DFT results

SiH3CH3* → SiH2CH3* + H* on the Si-terminated NiSi2(111) surface with 7.8 CO/nm² preadsorbed, lateral cell area: 1.15 nm²; RPBE//rev-vdW-DF2 (remark: an adsorbed state may be short-lived; the layer has a lower arrangement that the search missed; the surface itself rearranges; the layer is metastable; the reactant is unbound in this method, so this means little); activation barrier from the adsorbed reactant: 0.79 eV
β-Ga2O3 (C2/m, No. 12), Li_Ga, charge -1, spin 1/2, on the Ga site with 4 O at a mean 1.84 Å, about Cs symmetry, nucleus: Ga with 4 O at 1.78 to 1.88 Å, 3.48 Å from the atom with the most spin, mean of 2 alike; HSE (remark: the sign means little, as η is near 1); quadrupole coupling eQVzz/h of ⁶⁹Ga: 23.4 MHz; field-gradient asymmetry η: 0.95
alpha-quartz SiO2 (P3_221, No. 154), nearest-neighbor Mg_Si–Ga_Si pair, charge 0, spin 1/2, about C1 symmetry, nucleus: Si with 4 O at 1.60 to 1.62 Å, 3.58 Å from the atom with the most spin; HSE (remark: the isotropic part lacks core polarization); principal ²⁹Si hyperfine value (smallest in size): -0.35 MHz; principal ²⁹Si hyperfine value (middle in size): 0.52 MHz; principal ²⁹Si hyperfine value (largest in size): 0.60 MHz
diamond-cubic Ge, nearest-neighbor As_Ge–As_Ge pair, lowest-energy structure taken separately for each charge; HSE (remark: the pair may not be bound); transition level above the valence band top at a hydrostatic volume change of -1.5% (+2/+1): 0.257 eV; transition level above the valence band top at a hydrostatic volume change of +1.5% (+2/+1): 0.237 eV; transition level above the valence band top at -2% biaxial strain in the (001) plane in the most favourable orientation (+2/+1): 0.146 eV; transition level above the valence band top at +2% biaxial strain in the (001) plane in the most favourable orientation (+2/+1): 0.039 eV; transition level above the valence band top at -1% strain under uniaxial stress along [110] in the most favourable orientation (+2/+1): 0.153 eV; transition level above the valence band top at +1% strain under uniaxial stress along [110] in the most favourable orientation (+2/+1): 0.165 eV
the reaction SiHCl3* → SiHCl2* + Cl* on Co/Si-terminated CoSi(100) precovered with 20.5 Co per nm², 1.17 nm² cell; harmonic transition-state theory on r²SCAN+rVV10//rev-vdW-DF2 (remark: the same calculation in rev-vdW-DF2 missed its lab check on clean surfaces' barriers; the energy of spin polarization is rev-vdW-DF2's; an adsorbed state may be short-lived; the slab's lower magnetic state isn't used; further bonds break past the saddle); log10 of the backward rate constant in s⁻¹ (300 °C, per site at unit coverages): -13.6
wurtzite Al0.67Sc0.33N(0001) film sandwiched between Ti-terminated TiN(111) electrodes under short-circuit conditions, 8 cation planes thick, ordered alloy with zigzag chains of the rarer cation, rock-salt TiN strained to fit the film, single domain, with Al in place of the metal of the electrode's first plane at its top interface; PBEsol on r²SCAN+rVV10 geometries (remark: not checked against measurements; the electrode is strained by up to 5.6%; an interface reacted); difference between the polarities in the two interfaces' mean electron barrier (polarized up minus down): 0.00 eV; energy difference between the polarities (polarized up minus down): -1.26 J/m²
w-AlN, nearest-neighbor Mg_Al–Mg_Al pair, defect charge +1, electron spin 3/2, point symmetry ~C1; r²SCAN on HSE06 geometries; net spin on all the Al atoms: -0.01 electrons; net spin on all the Mg atoms: 0.08 electrons; net spin on all the N atoms: 2.93 electrons
an N vacancy with added H and F near the interface of Al2O3 on GaN(0001), 1.5 Å into the GaN from interface 1, the Ga face, (0001), of GaN against Al2O3; HSE (remark: one site in one model; not checked against measurements); binding energy (positive if bound) relative to a free H atom and a free F atom (charge 0 before and after): 6.09 eV; binding energy (positive if bound) relative to a free H atom and a free F atom (charge -1 before and after): 6.71 eV; binding energy (positive if bound) relative to a free H atom and a free F atom (charge -2 before and after): 7.09 eV
the sublimation HgI2(s) → HgI2(g), layered structure, space group I41/amd, 8 formula units per primitive cell; rev-vdW-DF2 (remark: this method missed its lab check on differences between like compounds); change in zero-point energy on sublimation: -0.8 kJ/mol
one Sc atom on free-standing monolayer 1H-MoTe2 with O in place of one Te of the upper face; rev-vdW-DF2 on r²SCAN+rVV10 geometries (remark: the same calculation in r2SCAN+rVV10 missed its lab check; the highest hop lies on one face, not in the crossing); energy relative to the free atom (at the transition state for passing through): -1.39 eV; energy relative to an adatom on the pristine sheet (at the transition state for passing through): 0.33 eV
N substituting for O, with H added, near the a-Al2O3/a-InGa3Zn2O8 interface, in the amorphous InGa3Zn2O8, 0.2 Å away from interface 1; HSE (remark: one site in one model; the glass itself may hold the carrier; the passivant doesn't stay bonded at the defect; includes a wider rearrangement of the stack; an unsure charge correction; this method missed its lab check); transition level above valence band of amorphous InGa3Zn2O8 (+4/0): 1.87 eV
alpha-GaN, Au_Ga, charge -1, spin 1/2, about C3v symmetry, nucleus: N with 4 Ga at 1.96 Å, 3.2 Å from the atom with the most spin; r²SCAN on HSE06 geometries (remark: in a test radical the isotropic part was over 25% off the all-electron value); isotropic ¹⁴N hyperfine coupling a: 9.72 MHz; axial ¹⁴N hyperfine coupling b (A∥ = a + 2b): 0.79 MHz
a-In-Zn-O (cation ratio In:Zn = 2:1), O atom (bonded to 3 In and 1 Zn; 2.66 Å from the defect) at interstitial H (charge +1; as a hydroxyl; nearest metals Zn at 2.3 Å, In at 2.6 Å, In at 2.7 Å, In at 2.7 Å and In at 2.8 Å); LAK on r²SCAN geometries (remark: such values missed their lab check; a learned potential made the glass; the structure isn't a minimum in HSE06); quadrupole coupling C_Q of ¹⁷O: 1.94 MHz
antiferrodistortive TiSrO3, Ni_Ti, charge 0, atom: Sr with 12 O at 2.68 to 2.87 Å and 1 Ni at 3.33 Å, 3.3 Å from the defect; PBEsol ΔSCF on r²SCAN geometries (remark: such values missed their lab check, which had only other elements); core-level Sr 3d binding-energy shift (relative to the perfect crystal): -0.08 eV
a-In–Ga–Zn–O with cation ratio In:Ga:Zn = 3:1:1, Zn atom (bonded to 4 O; 3.17 Å from the defect) at an O vacancy (charge 0; the missing O was bonded to 2 In and 2 Zn; nearest metals In at 1.6 Å, In at 1.8 Å, Zn at 2.3 Å, Zn at 2.5 Å and Zn at 3.2 Å); LAK on r²SCAN geometries (remark: such values missed their lab check; a learned potential made the glass; includes a lasting rearrangement of the glass); quadrupole coupling C_Q of ⁶⁷Zn: 18.7 MHz
cubic BAs (F-43m, No. 216), stretched along [210], otherwise unconstrained; r²SCAN; shortest B-As distance (among the unstrained crystal's neighbours, at the highest stress): 2.07 Å; longest B-As distance (among the unstrained crystal's neighbours, at the highest stress): 2.33 Å
amorphous In2O3, In atom (bonded to 4 O at 2.04 to 2.12 Å) (the lower in coupling of 2 such), quenched structure 7, no defects; LAK on r²SCAN geometries (remark: such values missed their lab check, which had only other elements; a learned potential made the glass); quadrupole coupling C_Q of ¹¹⁵In: 157 MHz
amorphous InGaZnO4, In atom (with a share of the trapped electrons; neighbours O at 2.18, 2.48 and 2.50 Å; nearest metal Zn at 3.24 Å; 2.26 Å from the defect) at an O vacancy holding two H (charge 0; as one H on metal and a hydroxyl; the missing O was bonded to 3 In; nearest metals In at 2.0 Å, In at 2.2 Å, In at 2.3 Å, Zn at 3.0 Å and In at 3.2 Å); LAK on r²SCAN geometries (remark: such values missed their lab check, which had only other elements; a learned potential made the glass; includes a lasting rearrangement of the glass); quadrupole coupling C_Q of ¹¹⁵In: -334 MHz; field-gradient asymmetry η: 0.21
a-In–Ga–Zn–O with cation ratio In:Ga:Zn = 2:1:1, Zn atom (bonded to 4 O; 3.64 Å from the defect) at an O vacancy holding one H (charge -1; as H on metal; the missing O was bonded to 1 In, 1 Ga and 1 Zn; nearest metals Zn at 1.5 Å, Ga at 1.8 Å, In at 2.0 Å, Ga at 2.7 Å and Zn at 3.5 Å); HSE06 on r²SCAN geometries (remark: such values missed their lab check; a learned potential made the glass; the structure isn't a minimum in HSE06; it may ionize in a larger cell; metals trap two of the electrons, and in HSE06 such forms are almost never as stable as charge +1); quadrupole coupling C_Q of ⁶⁷Zn: 24.1 MHz
aqueous cleavage of the Si-H bond of Si-H on the dimer of a nine-atom cage cut from Si(100) and capped with H (a cluster model of silicon) by HF with H3O⁺, 3 more waters included explicitly, 1 mol dm⁻³ etchant with its components already associated, proceeds directly with no adduct; ωB97M-V/C-PCM//B3LYP-D4 (remark: this method missed its lab check; the change with temperature is unreliable); log10 of the Eyring rate per bond in s⁻¹ (80 °C, 1 mol/L of preassociated etchant): -11.6
(100) silicon with a 2×1 dimer reconstruction and every dimer atom singly F-terminated, etch step (*Si)2(*SiF)SiF → the surface without it + SiF2(g) (SiF2 leaving, with its neighbour's F; biaxially strained by -2%), 1.14 nm² slab model; r²SCAN+rVV10 (remark: this method missed its lab check on desorption; for the first to leave a perfect terrace); reaction energy (to the separated products): 4.51 eV
F-terminated m-HfO2(-111) (18.3 F nm⁻²), surface F atom (bonded to 2 Hf, and to Zr of the adsorbate; 0.8 Å below the adsorbate-free surface's top heavy atom) beside intact adsorbed ZrCl4, at a coverage of 0.76/nm²; HSE06 ΔSCF on r²SCAN+rVV10 geometries (remark: its lab check passed, but had no case like this; the surface is metastable, as it has a lower form; partly dissociated, with a bond stretched by over 18%); core-level F 1s binding energy (from the vacuum level of the adsorbate-free surface, calibrated to one measured line): 692.62 eV
a-Ga-Zn-O (cation ratio Ga:Zn = 1:2), Zn atom (bonded to 4 O at 1.95 to 1.98 Å), quenched structure 4, no defects; LAK on r²SCAN geometries (remark: such values missed their lab check; a learned potential made the glass; the sign means little, as η is near 1); quadrupole coupling C_Q of ⁶⁷Zn: 10.6 MHz
B1 MgO, nearest-neighbor V_Mg–N_O pair, charge -1, spin 1, about C2v symmetry, nucleus: O with 6 Mg at 2.09 to 2.11 Å, 3.01 Å from the atom with the most spin, mean of 2 alike; DD-PBE0 on HSE06 geometries; isotropic ¹⁷O hyperfine coupling a: 1.38 MHz; axial ¹⁷O hyperfine coupling b (A∥ = a + 2b): -0.13 MHz; net spin on the atom (in its Voronoi cell): -0.003 electrons
tetragonal MoSi2 (I4/mmm, No. 139), V_Mo–F complex, F coordinated by 1 Si, vacancy formation energy included, F from HF releasing H2, removed Mo referenced to elemental Mo; RPBE on rescaled r²SCAN geometries (remark: not checked against measurements; vacancy energies converge slowly with the cell's size in this crystal); solution energy (without zero-point energy): 4.96 eV; solution energy (with zero-point energy from r2SCAN): 4.91 eV
AlH(iPr-amd) adsorbed on Al/Cu-terminated η2-CuAl(001) (axes b < c < a), iPr-amd: N,N'-diisopropylacetamidinate; rev-vdW-DF2 (remark: this method missed its lab check); formation energy (against Al(s), CH4(g), NH3(g) and H2(g)): 4.19 eV
HCHO(ads) → HCO(ads) + H(ads) on Ru(0001) with 0.6 nm⁻² of preadsorbed para-cymene, 1.59 nm² cell, cymene: p-cymene; r²SCAN+rVV10//rev-vdW-DF2 (remark: the same calculation in rev-vdW-DF2 missed its lab check on clean surfaces' barriers); activation barrier from the adsorbed reactant: 0.10 eV
(110)-oriented CuCl surface, reaction Cu(PEt3)2* + Cl* → Cu vacancy + CuCl(PEt3)2(g) at a top Cu atom (originally bonded to 3 Cl), A = 1.60 nm² per surface cell; ωB97M-V//r²SCAN+rVV10 (remark: not checked against measurements; the whole slab distorted, so it may not be the real surface); desorption energy of the etch product: 2.49 eV
single Zr atom adsorbed at a close-packed step of Cu(100); RPBE (remark: the same calculation in r2SCAN+rVV10 missed its lab check on barriers; the adatom is metastable, as it's lower once it enters or rearranges the surface); hopping barrier along the step's foot: 0.277 eV; barrier for descending the step by a hop, from its upper edge: 1.204 eV; barrier for descending the step by exchange, from its upper edge: 0.189 eV
a-In-Zn-O (cation ratio In:Zn = 1:2), O atom (neighbours Zn at 1.94 Å (which has 4 O), Zn at 1.97 Å (4 O), Zn at 2.07 Å (4 O), In at 2.14 Å (6 O)), defect-free, melt-quenched sample 2, broadened by 1 eV, energy scale aligned to the experimental peak of ZnO; r²SCAN with a full core hole (remark: not checked against measurements; a learned potential made the glass); peak cross-section of the O K-edge absorption (1st of 4 peaks): 1.25 Mb; peak cross-section of the O K-edge absorption (2nd of 4 peaks): 1.08 Mb; peak cross-section of the O K-edge absorption (3rd of 4 peaks): 0.90 Mb; peak cross-section of the O K-edge absorption (4th of 4 peaks): 0.45 Mb
a-In-Ga-O (cation ratio In:Ga = 3:1), In atom (bonded to 5 O and 1 H; to 5 O without the defect; 1.81 Å from the defect) at an O vacancy holding two H (charge 0; as two H on metals; the missing O was bonded to 3 In and 1 Ga; nearest metals Ga at 2.1 Å, In at 2.2 Å, In at 2.2 Å, In at 2.3 Å and In at 3.6 Å); r²SCAN (remark: such values missed their lab check, which had only other elements; a learned potential made the glass); quadrupole coupling C_Q of ¹¹⁵In: 276 MHz; field-gradient asymmetry η: 0.80
orthorhombic MoN (Pnma, No. 62), Ga_Mo, chemical potentials bounded by the elemental phases or spontaneous vacancy formation, competing compounds not considered; r²SCAN (remark: not checked against measurements; the perfect host can distort, which makes this less sure); solution energy (Mo-rich, Ga from bulk Ga): 1.99 eV; solution energy (N-rich, Ga from bulk Ga): 0.96 eV